First-principles data

At the r2SCAN+rVV10 level, Nb(110) on top of LiF(001) shows an equilibrium interfacial distance d0 of 2.59 Å. At the r2SCAN+rVV10 level, RuAl(110) on top of VC(110) shows an equilibrium interfacial distance d0 of 1.61 Å. According to r2SCAN+rVV10, Pb(001) on top of Mg2SiO4(100) has an equilibrium interfacial distance d0 of 2.51 Å. According to r2SCAN+rVV10, NiAl(110) on top of LiYF4(101) has an equilibrium interfacial distance d0 of 2.06 Å. According to r2SCAN+rVV10, Co(0001) on top of GaN(11−20) has an equilibrium interfacial distance d0 of 1.86 Å. At the r2SCAN+rVV10 level, Ag(111) on top of TeO2(101) shows an equilibrium interfacial distance d0 of 2.39 Å. According to r2SCAN+rVV10, V(110) on top of CaF2(111) has an equilibrium interfacial distance d0 of 2.21 Å. At the r2SCAN+rVV10 level, TiN(001) on top of rock salt-structured TaN(110) shows an equilibrium interfacial distance d0 of 2.03 Å.